Calculated properties

hydroxylated monoclinic HfO2(-111) surface (2.3 terminal OH/nm², 2.3 bridging OH/nm²), C atom (in C3H7Cl2Si; bonded to 2 H and 2 C) of reacted Si(nPr)Cl3 (split into C3H7Cl2Si (on Hf and O) and Cl (on Hf)), coverage 0.76 × 10¹⁴ cm⁻² by r²SCAN on r²SCAN+rVV10 geometries (remark: other products may be lower) → Q_Bader of C (ground state) 0.06 e, Bader charge of C with the core hole (hole charge included) -1.06 e, adsorbate's uptake of Bader electrons in response to core ionisation (overstates the charge transfer) 0.12
alpha-quartz silicon(IV) oxide [P3221], vacant Si site (VSi), spin-polarized, total moment 1 μB at charge state -1 and 0 μB at charge state -2, not the lowest-energy structure but a metastable one at charge state -2 by HSE06 (remark: one charge is never the lowest (negative U); one vibration describes it poorly; such values missed their lab check) → Huang–Rhys factor on the q = -1 potential energy surface, starting from the q = -2 structure 45, effective phonon frequency ħΩ for charge state -1 in the -1/-2 configuration coordinate diagram 23 meV, Huang–Rhys factor on the q = -2 potential energy surface, starting from the q = -1 structure 55, effective phonon frequency ħΩ for charge state -2 in the -1/-2 configuration coordinate diagram 23 meV, emission bandwidth at 0 K for electron capture by a center of charge -1 0.59 eV, free-to-bound emission linewidth at 0 K (hole capture in charge state -2) 0.54 eV
gas-phase reaction Ge(OH)3 → Ge(OH)2 + OH by PBE0-D3(BJ) → Ge-L bond length in the reactant (L = leaving ligand, bound through O) 1.775 Å, total Mayer-Wiberg bond order to the leaving ligand 0.86, relaxed force constant of the bond that breaks 356 N/m, net Bader charge on the leaving group in the reactant -0.60 e, electronic dissociation energy to unrelaxed fragments 243 kJ mol⁻¹
diamond-cubic Ge [Fd-3m], P on Ge's site, charge +1, no free-carrier scattering, 1e20 defects/cm³ by r²SCAN + T-matrix and Boltzmann transport (remark: this method missed its lab check on dopants that give free carriers) → phononic thermal conductivity k_ph at 200 K 80.5 W m-1 K-1, phononic thermal conductivity k_ph at 400 K 39.8 W m-1 K-1, phononic thermal conductivity k_ph at 600 K 26.1 W m-1 K-1
bixbyite yttrium sesquioxide, interstitial H (H_{i}), defect charge of +1 by r2SCAN → net Bader charge of one oxygen atom located 1.0 Å from the centre of the defect -1.45 e, net Bader charge of one oxygen atom located 1.9 Å from the centre of the defect -1.47 e, net Bader charge of one yttrium atom located 2.3 Å from the centre of the defect 2.18 e, average partial charge from Bader analysis of 2 yttrium atoms 2.7 Å away from the defect center 2.21 e, average partial charge from Bader analysis of 2 oxygen atoms 2.8 Å away from the defect center -1.46 e, net Bader charge of one oxygen atom located 3.0 Å from the centre of the defect -1.47 e
amorphous Al2O3 surface with an OH density of 7.2 nm⁻², reaction Mo(cht)(CO)3 → Mo(cht)(CO)2* + CO (Mo(cht)(CO)3 = tricarbonyl(cycloheptatriene)molybdenum) at a full inhibitor layer of ethanol (bound by EtOH + OH* → C2H5O* + H2O; 5.4 per nm²), less one molecule per cell,, A = 1.11 nm² per cell by r²SCAN+rVV10 (remark: not checked against measurements; a spectator ligand has slipped on or left its metal; one patch of a glass that a learned potential made; the slab has a lower form) → reaction energy with the products still adsorbed, referenced to the separated reactants 1.64 eV
Mo(110) (clean surface), reaction AlEt3 → C6H14Al* + H* (by C-H scission; AlEt3 = triethylaluminium) at a full inhibitor layer of butanethiol (bound by BuSH → C4H9S* + ½ H2; 5.9 per nm²), less one molecule per cell,, A = 1.54 nm² per cell by rev-vdW-DF2//r²SCAN+rVV10 (remark: not checked against measurements; an unconfirmed saddle; the inhibitors move aside, over an unknown barrier; the top may be a constrained point on the way into the layer) → apparent activation energy relative to the separated reactants 1.33 eV, E_TS − E_IS, with the adsorbed state as initial state (IS) 1.86 eV, ΔE‡ shift of the TS level by the inhibitor (inhibited − uninhibited, best site on each) 3.18 eV
the (113)[1-10] symmetric tilt grain boundary in C11b MoSi2 by PBEsol + Landauer transport (remark: the same calculation in r2SCAN missed its lab check on pure metals' clean boundaries; sensitive to the cell, as the crystal has few channels; may not be converged) → area-specific resistance 17.8 fΩ m², mean electron reflection probability 72.8 %, Landauer conductance per unit cross-sectional area 0.04102 ×10¹⁵ S/m²